DFT results

Q: What does HISS give for TiMoN (space group P4/mmm, #123)?
A: The calculated VBM–CBM gap is 0.00 eV.

Task: estimate the HSEsol result for SnWPt2S4Se4 (space group C2/m, #12).
Answer: calculated VBM–CBM gap 0.00 eV

Task: estimate the HSE06 result for Hf3V3C2N4 (space group P3m1, #156).
Answer: calculated VBM–CBM gap 0.00 eV

Q: What does HSE06 give for SrBeSbH (space group P3m1, #156)?
A: The calculated VBM–CBM gap is 1.95 eV.